Calculated properties

Formula  Symmetry  Case  Functional  Remark  Formation energy in the -1 charge state with the Fermi level at the valence band maximum [eV]  Defect formation energy with E_F halfway between the VBM and CBM [eV]
ZrO2  P42/nmc  Er on Zr's site, in the growth that favours it most, with chemical potentials relative to the elements of -8.15 eV for Er and -8.96 eV for Zr  r2SCAN with HSE06 band edges  the guest's 4f shell is frozen; not checked against measurements  2.76  -0.10